Simulation summary

r2SCAN predicts that Cs₂LiAuF₆ in I4/mmm (shear strain of +6.75% between the [110] and [001] directions) (remark: without LO-TO splitting) has a top optical phonon of 598 cm-1.
HSE06 gives PtGeSi in Imm2 (remark: without LO-TO splitting) a top optical phonon of 264 cm-1.
MACE-MPA-0 (machine-learned potential) predicts that KLiCdO₂ in P3m1 (remark: without LO-TO splitting) has a top optical phonon of 474 cm-1.
r2SCAN gives Ba₂ZrTaO₆ in Fm-3m (remark: without LO-TO splitting) a top optical phonon of 757 cm-1.
PBEsol predicts that NbCu₂ in I4/mmm (in the unit cell of NbPt₂) (remark: without LO-TO splitting) has a top optical phonon of 187 cm-1.
AM05 predicts that Cs₆AgAuO₂ in P-6m2 (remark: without LO-TO splitting) has a top optical phonon of 317 cm-1.
PET-MAD-S 1.6 (machine-learned potential) predicts that ordered Cd₀.₂₅Zn₀.₇₅S₀.₅Te₀.₅ in Pm (remark: without LO-TO splitting) has a top optical phonon of 292 cm-1.
PBEsol predicts that Ba2Mg3Al in R-3m (remark: without LO-TO splitting) has a top optical phonon of 236 cm-1.
MACE-MPA-0 (machine-learned potential) predicts that Li₂BaZrO₄ in I-42m (remark: without LO-TO splitting) has a top optical phonon of 646 cm-1.
PET-OMat-S (machine-learned potential) predicts that Ti₄MoCo₃ in P4/mmm (remark: without LO-TO splitting) has a top optical phonon of 314 cm-1.
PET-OMat-S (machine-learned potential) predicts that Na₂HfAs₂ in P-3m1 (remark: without LO-TO splitting) has a top optical phonon of 208 cm-1.
PBEsol+D3(BJ) gives dicesium pentafluoroaluminate in P4/mmm (remark: without LO-TO splitting) a top optical phonon of 622 cm-1.